GeSi3 (space group Pmma)
functional: GGA-PBEsol
calculated bandgap energy: 0.46 eV

intermetallic WMo (space group No. 65), +2% biaxial strain in the (010) plane
functional: GGA-PBE
remark: doubtful
strain energy Es: 16.81 meV atom⁻¹

bismuth ruthenium iron oxide (Bi2RuFeO6) (space group No. 146), -0.8% uniaxial strain along [0001]
functional: r²SCAN
a: 5.636 Å
lattice parameter c: 13.61 Å
mass density: 8.929 g/cc
mean distance to the closest neighbouring atom: 2.080 Å
minimum first-shell coordination distance d_min of Fe: 1.975 Å
maximum first-shell bond length around iron: 2.116 Å

Si2GeO6 (space group No. 5), -2% biaxial strain in the (001) plane
functional: rigid-ion Morse (force field)
strain energy Es: 2.664 meV atom⁻¹
average in-plane normal stress (+ tensile, − compressive): -1.595 GPa